Q: What does HSE06 hybrid DFT give for the zinc self-interstitial in cubic ZnSe (remark: further charges may be stable)?
A: The (0/+2) charge transition level above the VBM is 2.11 eV and the (0/+2) charge transition level below the CBM is 0.31 eV.